Calculated properties

r²SCAN gives a neutral N vacancy in InAl₂NAs₂ (I-4m2) (30-atom host supercell) (remark: doubtful) a calculated largest spacing between adjacent energy levels near the Fermi level of 0.321 eV.
LAK gives Ge-site P (site 6 of 9) in ordered Ge₀.₅₆₂₅Si₀.₄₃₇₅ (R3m) (1 of 27 replaced) a calculated largest spacing between adjacent energy levels near the Fermi level of 0.841 eV and a calculated HOMO-LUMO gap of 0.000 eV.